First-principles data

Cu2P2O7 (Imm2) was studied in r2SCAN, where its magnetic moment equals 0.00 μB/atom.
Within PBE, La3Mg4Ag2 (P-6) is found to have a magnetic moment of 0.00 μB/atom.